Computed values

PBE0-D3(BJ) run on the gas-phase reaction TaO(OiPr)3 → TaO(OH)(OiPr)2 + propene (remark: not checked against measurements) finished: activation enthalpy at 298 K (one step) = 234.2 kJ/mol, activation entropy at 298 K and 1 bar (one step) = 26 J/(mol K)
PBEsol run on InGaZnO4 (P2/m), Au migration by the interstitial mechanism, with its cations ordered, path: the lowest for long-range travel along one line, charge +1 (remark: depends on the cell's size; a rival form or path lies close; not checked against measurements) finished: migration volume (positive if pressure raises the barrier) = -3.6 Å³, slope of the migration barrier with tensile biaxial strain in the (001) plane = 139 meV/%, slope of the migration barrier with tensile strain under uniaxial stress along [100] = 101 meV/%